Calculated properties

| Compound | Symmetry | Functional | Result |
|---|---|---|---|
| Nb₂MoRu₉ | P3̄m1, #164 | mBEEF | average DOS within approximately ±0.4 eV of the Fermi level 0.993 states/eV per atom |
| BaMgS₂O₈ | R3̄, #148 | HSE12 | calculated direct band gap 8.787 eV |